DFT results

formula	system	functional	heat of solution of S on Ge's site [eV]	heat of solution of S on Ge's site at saturation [eV]	change of volume by one atom of S on Ge's site [Å³]	binding energy of S on Ge's site with a vacancy [eV]
orthorhombic nickel germanide	dilute S dopant	r²SCAN	0.03	0.76	-0.3	0.38